{"compound": "amorphous mixed oxide of indium, gallium and zinc in the atomic proportions 5:1:6", "system": "Zn atom (bonded to 3 O and 1 H; to 3 O without the defect; 2.17 Å from the defect) at interstitial H (charge -1; as H on metal; nearest metals Zn at 1.7 Å, In at 1.9 Å, Zn at 2.2 Å, Zn at 3.3 Å and Zn at 3.3 Å)", "method": "DFT (r2SCAN)", "remark": "such values missed their lab check; a learned potential made the glass; usually not the lowest form at this charge", "nuclear quadrupole coupling constant C_Q of ⁶⁷Zn [MHz]": 48.6, "η_Q": 0.31}
{"compound": "a-GaZnO (Ga:Zn = 1:2)", "system": "Zn atom (bonded to 5 O; 3.58 Å from the defect) at an O vacancy (charge +2; the missing O was bonded to 1 Ga and 2 Zn; nearest metals Zn at 1.8 Å, Ga at 1.9 Å, Zn at 2.2 Å, Ga at 3.1 Å and Zn at 3.4 Å)", "method": "HSE06 on r²SCAN geometries", "remark": "such values missed their lab check; a learned potential made the glass; includes a lasting rearrangement of the glass", "nuclear quadrupole coupling constant C_Q of ⁶⁷Zn [MHz]": 11.7}
{"compound": "a-InZnO (In:Zn = 1:2)", "system": "Zn atom (bonded to 3 O; to 4 O without the defect; 1.70 Å from the defect) at an O vacancy (charge 0; the missing O was bonded to 4 Zn; nearest metals Zn at 1.4 Å, Zn at 1.6 Å, Zn at 1.7 Å, Zn at 2.3 Å and Zn at 3.1 Å)", "method": "LAK on r²SCAN geometries", "remark": "such values missed their lab check; a learned potential made the glass", "nuclear quadrupole coupling constant C_Q of ⁶⁷Zn [MHz]": 36.8}
{"compound": "amorphous In-Ga-Zn oxide (In:Ga:Zn = 1:3:2)", "system": "Zn atom (bonded to 4 O; 2.43 Å from the defect) at interstitial H (charge -1; as a hydroxyl; nearest metals Ga at 2.3 Å, Zn at 2.4 Å, Zn at 2.7 Å, In at 2.8 Å and Ga at 2.8 Å)", "method": "LAK on r²SCAN geometries", "remark": "such values missed their lab check; a learned potential made the glass; metals trap two of the electrons, and in HSE06 such forms are almost never as stable as charge +1; includes a lasting rearrangement of the glass", "nuclear quadrupole coupling constant C_Q of ⁶⁷Zn [MHz]": 40.5}
{"compound": "amorphous mixed oxide of indium, gallium and zinc in the atomic proportions 1:3:6", "system": "Zn atom (bonded to 4 O; 3.51 Å from the defect) at interstitial H (charge +1; as a hydroxyl; nearest metals Ga at 2.4 Å, Ga at 2.5 Å, Zn at 2.8 Å, In at 3.4 Å and Zn at 3.5 Å)", "method": "LAK on r²SCAN geometries", "remark": "such values missed their lab check; a learned potential made the glass", "nuclear quadrupole coupling constant C_Q of ⁶⁷Zn [MHz]": 13.0}
{"compound": "InGaZnO₄ with an amorphous structure", "system": "Zn atom (bonded to 5 O; 3.54 Å from the defect) at an O vacancy with one H 2.7 Å away (charge -1; as H on metal; the missing O was bonded to 1 In and 3 Zn; the metals nearest to the vacant site are In at 1.4 Å, Zn at 2.2 Å, Zn at 2.4 Å, Zn at 3.0 Å and In at 3.2 Å)", "method": "LAK on r²SCAN geometries", "remark": "such values missed their lab check; a learned potential made the glass; metals trap two of the electrons, and in HSE06 such forms are almost never as stable as charge +1; includes a lasting rearrangement of the glass; the sign means little, as η is near 1", "nuclear quadrupole coupling constant C_Q of ⁶⁷Zn [MHz]": -8.1}
{"compound": "amorphous Ga-Zn oxide (Ga:Zn = 2:1)", "system": "Zn atom (bonded to 4 O; to 5 O without the defect; 2.37 Å from the defect) at an O vacancy (charge +2; the missing O was bonded to 2 Ga and 2 Zn; nearest metals Ga at 2.2 Å, Zn at 2.4 Å, Ga at 2.4 Å, Zn at 2.7 Å and Zn at 2.8 Å)", "method": "LAK on r²SCAN geometries", "remark": "such values missed their lab check; a learned potential made the glass", "nuclear quadrupole coupling constant C_Q of ⁶⁷Zn [MHz]": -30.0}
{"compound": "amorphous Ga-Zn oxide (Ga:Zn = 1:1)", "system": "Zn atom (with a share of the trapped electrons; neighbours O at 1.94, 1.94 and 2.03 Å; nearest metal Ga at 2.36 Å; 5.75 Å from the defect) at interstitial H (charge -1; as a hydroxyl; nearest metals Ga at 2.4 Å, Zn at 2.5 Å, Zn at 2.5 Å, Ga at 2.8 Å and Ga at 3.0 Å)", "method": "HSE06 on r²SCAN geometries", "remark": "such values missed their lab check; a learned potential made the glass; metals trap two of the electrons", "nuclear quadrupole coupling constant C_Q of ⁶⁷Zn [MHz]": 16.0, "η_Q": 0.59}
{"compound": "a-GaZnO (Ga:Zn = 1:5)", "system": "Zn atom (neighbours O at 1.96, 1.97 and 2.15 Å; H at 1.65 Å; nearest metal Zn at 2.80 Å; 1.65 Å from the defect) at an O vacancy holding one H (charge -1; as H on metal; the missing O was bonded to 4 Zn; nearest metals Zn at 1.6 Å, Zn at 1.8 Å, Zn at 2.1 Å, Zn at 2.3 Å and Zn at 3.1 Å)", "method": "DFT (r2SCAN)", "remark": "such values missed their lab check; a learned potential made the glass; it may ionize in a larger cell; metals trap two of the electrons, and in HSE06 such forms are almost never as stable as charge +1", "nuclear quadrupole coupling constant C_Q of ⁶⁷Zn [MHz]": 24.7, "η_Q": 0.75}
{"compound": "amorphous mixed oxide of indium, gallium and zinc in the atomic proportions 3:1:1", "system": "Zn atom (bonded to 4 O at 1.84 to 2.01 Å), undefected host, quenched structure no. 8", "method": "HSE06 on r²SCAN geometries", "remark": "such values missed their lab check; a learned potential made the glass; the sign means little, as η is near 1", "nuclear quadrupole coupling constant C_Q of ⁶⁷Zn [MHz]": 20.8}
{"compound": "a-InZnO (In:Zn = 1:1)", "system": "Zn atom (bonded to 4 O; 3.24 Å from the defect) at an O vacancy holding two H (charge 0; as two H on metals; the missing O was bonded to 3 In and 1 Zn; nearest metals Zn at 1.9 Å, In at 2.1 Å, In at 2.2 Å, In at 2.8 Å and In at 3.0 Å)", "method": "DFT (r2SCAN)", "remark": "such values missed their lab check; a learned potential made the glass", "nuclear quadrupole coupling constant C_Q of ⁶⁷Zn [MHz]": -16.7, "η_Q": 0.86}
{"compound": "a-InZnO (In:Zn = 1:3)", "system": "Zn atom (bonded to 4 O at 1.92 to 2.02 Å) (the higher in coupling of 2 such), undefected host, quenched structure no. 6", "method": "HSE06 on r²SCAN geometries", "remark": "such values missed their lab check; a learned potential made the glass; the sign means little, as η is near 1", "nuclear quadrupole coupling constant C_Q of ⁶⁷Zn [MHz]": 12.5}